formula & space group & system & theory & remark & result \\
\hline
Al2 C1 S1 & R3m & -3.6% equibiaxial strain in (0001), other strain components zero & MACE-MPA-0 (machine-learned potential) & - & energy relative to the unstrained cell 43.53 meV/atom; mean in-plane stress, positive in tension -13.74 GPa \\
O3 Sr1 Ti1 & Amm2 & ε$_{biax}$ = +1% in the (010) plane & r2SCAN meta-GGA & - & energy relative to the unstrained cell 2.528 meV/atom; mean in-plane stress, positive in tension 3.637 GPa \\
Al2 Ga1 N3 & P3m1 & uniaxially strained by +3% along [0001], zero transverse strain & DFT (PBEsol) & - & energy relative to the unstrained cell 12.21 meV/atom; uniaxial stress, positive in tension 12.05 GPa \\
Hg4 Mg1 Se1 Te4 & I$\bar{4}$ & under uniaxial strain of -0.75% in the [110] direction & MACE-MPA-0 (machine-learned potential) & - & energy relative to the unstrained cell 0.186 meV/atom; uniaxial stress, positive in tension -0.224 GPa \\
Co4GeSi3 & R3 & +3.6% shear strain between [0001] and [11-20] & GFN1-xTB (tight binding) & - & energy relative to the unstrained cell 3.842 meV/atom; shear stress 2.890 GPa \\
TiPtSiGe & Pmc21 & +3% biaxial strain in the (001) plane & PET-OMAD-S (machine-learned potential) & doubtful: it relaxed to a cell whose proportions differ from the given one's by over 8% & energy relative to the unstrained cell 14.16 meV/atom; mean in-plane stress, positive in tension 4.570 GPa \\
Nd2 O7 V2 & Fd$\bar{3}$m & ε$_{biax}$ = +3% in the (001) plane & PET-OMat-S (machine-learned potential) & - & energy relative to the unstrained cell 20.61 meV/atom; mean in-plane stress, positive in tension 8.509 GPa \\
ordered Ge$_{0.2}$Si$_{0.8}$C & I$\bar{4}$m2 & under uniaxial strain of +2.4% in the [110] direction & DFT (PBEsol) & - & energy relative to the unstrained cell 6.013 meV/atom; uniaxial stress, positive in tension 7.699 GPa \\
Ge1 Si9 Ta1 W4 & I4mm & ε$_{biax}$ = -0.5% in the (001) plane & PET-OMAD-S (machine-learned potential) & - & energy relative to the unstrained cell 0.943 meV/atom; mean in-plane stress, positive in tension -2.228 GPa \\
SnGeSeTe & Amm2 & -1.5% biaxial strain in the (001) plane & DFT (PBEsol) & - & energy relative to the unstrained cell 6.309 meV/atom; mean in-plane stress, positive in tension -2.551 GPa \\
hexagonal diamond Si & P6$_3$/mmc & uniaxially strained by +1% along [1$\bar{1}$00], zero transverse strain & PET-OMat-S (machine-learned potential) & - & energy relative to the unstrained cell 1.221 meV/atom; uniaxial stress, positive in tension 1.855 GPa \\
Li2 Mo1 O4 Zr1 & P$\bar{6}$m2 & ε$_{biax}$ = -1.5% in the (0001) plane & MACE-MPA-0 (machine-learned potential) & - & energy relative to the unstrained cell 4.984 meV/atom; mean in-plane stress, positive in tension -4.987 GPa \\
hcp Cd & P63/mmc & -4.5% biaxial strain in the (10-10) plane & CHGNet 0.3.0 (machine-learned potential) & - & energy relative to the unstrained cell 3.753 meV/atom; mean in-plane stress, positive in tension -0.714 GPa \\
wurtzite GaN & P63mc & +1.5% biaxial strain in the (11-20) plane & GFN1-xTB (tight binding) & - & energy relative to the unstrained cell 3.548 meV/atom; mean in-plane stress, positive in tension 2.874 GPa \\
SnS2 & - & sheet, +1.5% biaxial strain in its plane & PET-MAD-S 1.6 (machine-learned potential) & - & energy relative to the unstrained cell 5.272 meV/atom; mean in-plane stress, positive in tension 1.404 N/m \\
tetragonal SnF$_2$ & - & ε$_{biax}$ = -1% in the (001) plane & DFT (PBEsol) & - & energy relative to the unstrained cell 0.984 meV/atom; mean in-plane stress, positive in tension -0.446 GPa \\
FePd & R-3m & -3% biaxial strain in the (0001) plane, other dimensions held & MACE-MPA-0 (machine-learned potential) & - & energy relative to the unstrained cell 34.19 meV/atom; mean in-plane stress, positive in tension -14.05 GPa \\
Ga1 In2 N4 Sc1 & I$\bar{4}$ & +2.4% equibiaxial strain in (100), other strain components zero & CHGNet 0.3.0 (machine-learned potential) & - & energy relative to the unstrained cell 11.86 meV/atom; mean in-plane stress, positive in tension 5.335 GPa \\
MgZnO2 & P3m1 & +2% uniaxial strain along [0001] & rigid-ion Morse (force field) & - & energy relative to the unstrained cell 1.179 meV/atom; uniaxial stress, positive in tension 1.705 GPa \\
Mo1 S1 Se1 & - & sheet, in-plane ε$_{xx}$ = ε$_{yy}$ = +2% & Stillinger-Weber (force field) & - & energy relative to the unstrained cell 9.037 meV/atom; mean in-plane stress, positive in tension 2.303 N/m \\
Al2 Ga1 P3 & Cc & +3.6% equibiaxial strain in (010), other strain components zero & GFN1-xTB (tight binding) & - & energy relative to the unstrained cell 27.01 meV/atom; mean in-plane stress, positive in tension 5.095 GPa \\
Ba1 O6 Sr1 Ti2 & P4mm & ε$_{biax}$ = -1.5% in the (001) plane & DFT (PBEsol) & - & energy relative to the unstrained cell 5.933 meV/atom; mean in-plane stress, positive in tension -5.033 GPa \\
CsCl-type TaMo & - & shear strain of +1.8% between the [001] and [110] directions & PET-OMat-S (machine-learned potential) & - & energy relative to the unstrained cell 0.690 meV/atom; shear stress 0.758 GPa \\
Sb2Se2Te & - & sheet, +4.5% biaxial strain in its plane & DFT (PBE) & - & energy relative to the unstrained cell 28.77 meV/atom; mean in-plane stress, positive in tension 3.183 N/m \\
Nb1 O5 Ta1 & Pm & ε$_{biax}$ = +2% in the (001) plane & PET-MAD-S 1.6 (machine-learned potential) & - & energy relative to the unstrained cell 14.24 meV/atom; mean in-plane stress, positive in tension 8.176 GPa \\
Bi1 Cu4 Li1 O4 & C2 & ε$_{biax}$ = -0.5% in the (001) plane & MACE-MPA-0 (machine-learned potential) & - & energy relative to the unstrained cell 0.121 meV/atom; mean in-plane stress, positive in tension -0.280 GPa \\
ordered W$_{0.25}$Mo$_{0.75}$N & P$\bar{3}$m1 & ε$_{biax}$ = -2% in the (0001) plane & PET-OMAD-S (machine-learned potential) & - & energy relative to the unstrained cell 15.39 meV/atom; mean in-plane stress, positive in tension -12.95 GPa \\
ordered SnS$_{0.5}$Se$_{0.5}$ & Pmm2 & uniaxially strained by +1.5% along [001], zero transverse strain & DFT (PBE) & - & energy relative to the unstrained cell 0.854 meV/atom; uniaxial stress, positive in tension 0.679 GPa \\
Pb3S2Se & I4/mmm & +0.5% uniaxial strain along [001] & r2SCAN meta-GGA & - & energy relative to the unstrained cell 0.272 meV/atom; uniaxial stress, positive in tension 0.626 GPa \\
Ag1 Cl2 Li1 & R$\bar{3}$m & under uniaxial strain of -3% in the [0001] direction & PET-MAD-S 1.6 (machine-learned potential) & - & energy relative to the unstrained cell 2.188 meV/atom; uniaxial stress, positive in tension -1.194 GPa \\
Ga2 O7 Zn4 & P6$_3$/mmc & under uniaxial strain of +1.5% in the [11$\bar{2}$0] direction & DFT (PBEsol) & - & energy relative to the unstrained cell 0.922 meV/atom; uniaxial stress, positive in tension 1.826 GPa \\
In2Ga5AlN8 & Cm & +1.5% biaxial strain in the (100) plane & GFN1-xTB (tight binding) & - & energy relative to the unstrained cell 3.516 meV/atom; mean in-plane stress, positive in tension 2.652 GPa \\